r2SCAN meta-GGA gives Hf₂TiNi₃PdAs₄ (Pm) a shear modulus G of 66.6 GPa, an elastic modulus of 173 GPa, a Poisson's ratio ν of 0.30, a ρ of 9.36 g cm⁻³, a bulk modulus (K) of 145 GPa and an elastic anisotropy (universal index) of 0.12.

r2SCAN meta-GGA gives YScP (I4/mmm) an incompressibility of 84 GPa.